{"compound": "ordered Mg₀.₅Zn₀.₅Ga", "space_group": "P4/mmm, #123", "method": "DFT (r2SCAN)", "formation energy from the elements [eV/atom]": -0.04}
{"compound": "Pr₂C₂H", "space_group": "C2/c, #15", "method": "DFT (r2SCAN)", "formation energy from the elements [eV/atom]": -0.43}
{"compound": "Ga8SbAs7", "space_group": "F-43m", "method": "r2SCAN+rVV10", "formation energy from the elements [eV/atom]": -0.39}
{"compound": "Mn-Fe-Al compound MnFeAl", "space_group": "P6₃/mmc, #194", "method": "DFT (r2SCAN)", "formation energy from the elements [eV/atom]": -0.17}